First-principles data

When Hf2Pd (space group I4/mmm) (on the lattice of Hf2Au) is calculated with PBE+SOC, the electronic density of states near the Fermi level (within about 0.2 eV) is 0.785 states/eV per atom and the Fermi velocity averaged over the Fermi surface is 3.732 10⁵ m/s.